amorphous Ti0.59W0.22Hf0.19O2.22 / r2SCAN+rVV10 (remark: a learned potential made the glass) / density ρ 5.677 g/cc / Young's modulus 105 GPa / average cation coordination number 5.62 / average distance between bonded atoms 1.958 Å / formation energy -3.08 eV/atom
amorphous Te0.44Ge0.39Si0.11Sb0.06 / r2SCAN with HSE06's shift (remark: a learned potential made the glass; this method failed a lab check: Tauc gap, between like materials) / calculated Tauc gap 0.495 eV
amorphous As0.39Ge0.24Te0.19Se0.18 / r2SCAN with HSE06's shift (remark: a learned potential made the glass; this method failed a lab check: Tauc gap, between like materials) / calculated Tauc gap 0.710 eV
amorphous Al0.68Si0.2Hf0.12O1.66 / DFT (r2SCAN) (remark: a learned potential made the glass) / εs 8.85
amorphous ZrTiOx (Zr:Ti = 65:35) / DFT (r2SCAN) (remark: a learned potential made the glass) / εs 25.3
amorphous Ta60La27Ti13 oxide / DFT (r2SCAN) (remark: a learned potential made the glass) / εs 20.5
amorphous silicon calcium oxynitride (Si0.77Ca0.23O0.674N0.73) / r2SCAN with HSE06's shift (remark: a learned potential made the glass) / calculated Tauc gap 4.93 eV / index of refraction at 633 nm 1.817
amorphous SiBH (atomic ratio Si:B:H = 85:5:10, ρ = 2.246 g/cm³) / r2SCAN with HSE06's shift (remark: a learned potential made the glass; this method failed a lab check: refractive index) / index of refraction at 633 nm 4.065
amorphous SiCNH (atomic ratio Si:C:N:H = 21:54:11:14, ρ = 2.709 g/cm³) / r2SCAN+rVV10 (remark: a learned potential made the glass) / Young's modulus 273 GPa / mean coordination number 3.53 / average distance between bonded atoms 1.681 Å / formation energy 0.113 eV/atom / hydrostatic stress (compression positive) 5.0 GPa
amorphous Al0.6Ba0.4O1.3 / DFT (r2SCAN) (remark: a learned potential made the glass) / εs 12.1
amorphous In0.59Hf0.18Zn0.18Ga0.05O1.5 / DFT (r2SCAN) (remark: a learned potential made the glass) / εs 16.4
a-In2O3-HfO2-SiO2-GeO2 (33.3 mol% In2O3, 22.7 mol% SiO2 and 8 mol% GeO2, balance HfO2) / r2SCAN+rVV10 (remark: a learned potential made the glass) / density ρ 6.699 g/cc / Young's modulus 112 GPa / average cation coordination number 5.48 / average distance between bonded atoms 2.057 Å / formation energy -2.56 eV/atom
amorphous Zr-Hf-O (cation ratio Zr:Hf = 95:5) / r2SCAN+rVV10 (remark: a learned potential made the glass) / density ρ 5.750 g/cc / Young's modulus 143 GPa / average cation coordination number 6.60 / average distance between bonded atoms 2.133 Å / formation energy -3.66 eV/atom
amorphous Hf0.89Y0.11Ox / r2SCAN with HSE06's shift (remark: a learned potential made the glass) / calculated Tauc gap 5.42 eV / index of refraction at 633 nm 2.094
amorphous Zr0.58Ta0.42O2.21 / r2SCAN with HSE06's shift (remark: a learned potential made the glass) / calculated Tauc gap 4.83 eV / index of refraction at 633 nm 2.174
amorphous As24Ga9S55.6Se11.4 / a learned potential / density ρ 3.151 g/cc / atom density 37.15 atoms/nm³ / mean coordination number 2.448
amorphous Si78Zr22 oxynitride with 29% N / r2SCAN with HSE06's shift (remark: a learned potential made the glass) / calculated Tauc gap 4.03 eV / index of refraction at 633 nm 1.819
amorphous Si oxynitride with 11% N / DFT (r2SCAN) (remark: a learned potential made the glass) / εs 4.29
amorphous SiGeOx (Si:Ge = 81:19) / r2SCAN+rVV10 (remark: a learned potential made the glass) / density ρ 2.560 g/cc / Young's modulus 66.1 GPa / average cation coordination number 4.01 / average distance between bonded atoms 1.645 Å / formation energy -2.73 eV/atom
amorphous hafnium lanthanum oxynitride (Hf0.74La0.26O1.203N0.445) / r2SCAN+rVV10 (remark: a learned potential made the glass) / density ρ 8.784 g/cc / Young's modulus 122 GPa / average cation coordination number 6.23 / average distance between bonded atoms 2.245 Å / formation energy -3.16 eV/atom
amorphous Ge39Sb12Se27S22 / DFT (r2SCAN) (remark: a learned potential made the glass) / εs 21.0
amorphous In0.51Zn0.31Ga0.09Sn0.09O1.39 / DFT (r2SCAN) (remark: a learned potential made the glass) / εs 14.1
amorphous In0.3Zn0.28Al0.22Mg0.2O1.26 / r2SCAN with HSE06's shift (remark: a learned potential made the glass) / index of refraction at 633 nm 1.913
amorphous Te0.38Se0.32Sb0.3 / r2SCAN+rVV10 (remark: a learned potential made the glass) / density ρ 5.530 g/cc / Young's modulus 19.6 GPa / mean coordination number 2.48 / average distance between bonded atoms 2.747 Å / formation energy -0.0652 eV/atom
amorphous silicon boron lanthanum oxynitride (Si0.58B0.27La0.15O0.858N0.621) / r2SCAN+rVV10 (remark: a learned potential made the glass) / density ρ 3.319 g/cc / Young's modulus 100 GPa / average cation coordination number 4.13 / average distance between bonded atoms 1.852 Å / formation energy -2.16 eV/atom
amorphous Te0.393S0.252As0.24Ga0.115 / r2SCAN+D3 (remark: a learned potential made the glass) / formation energy -0.127 eV/atom
amorphous silicon-nitrogen (64 at.% Si and 36 at.% N, ρ = 2.550 g/cm³) / DFT (r2SCAN) (remark: a learned potential made the glass) / εs 12.9
amorphous Te0.4Ge0.34As0.26 / r2SCAN with HSE06's shift (remark: a learned potential made the glass) / index of refraction at 1550 nm 4.425
amorphous CH (atomic ratio C:H = 92:8, ρ = 3.189 g/cm³) / r2SCAN+rVV10 (remark: a learned potential made the glass) / Young's modulus 790 GPa / mean coordination number 3.82 / average distance between bonded atoms 1.527 Å / formation energy 0.533 eV/atom / hydrostatic stress (compression positive) 14 GPa
amorphous Te0.77Sn0.11Ge0.06Sb0.06 / r2SCAN with HSE06's shift (remark: a learned potential made the glass) / index of refraction at 1550 nm 5.081
amorphous silicon yttrium oxynitride (Si0.71Y0.29O1.237N0.412) / r2SCAN with HSE06's shift (remark: a learned potential made the glass) / calculated Tauc gap 5.15 eV / index of refraction at 633 nm 1.780
amorphous Nb0.48Al0.37La0.08Si0.07O2.01 / r2SCAN with HSE06's shift (remark: a learned potential made the glass) / calculated Tauc gap 4.39 eV / index of refraction at 633 nm 1.970